| crystal | symmetry | case | method | remark | DMFT Seebeck coefficient at 600 K [μV K⁻¹] |
|---|---|---|---|---|---|
| orthorhombic FeMnSi4 | #64 | double counting: fixed, bands: r2scan, kelvin: 600 | r2SCAN+DMFT at 600 K with a fixed double counting, paramagnetic, with an assumed rate for phonons | sensitive to the assumed scattering | 80 |
| orthorhombic Cu3MnMg2Sb2As | #44 | double counting: fixed, bands: r2scan, kelvin: 600 | r2SCAN+DMFT at 600 K with a fixed double counting, paramagnetic, with an assumed rate for phonons | sensitive to the assumed scattering | 69 |
| trigonal ReNbCrBa2KO9 | #156 | double counting: following, bands: r2scan, kelvin: 600 | r2SCAN+DMFT at 600 K, paramagnetic, with an assumed rate for phonons | sensitive to the assumed scattering | -30 |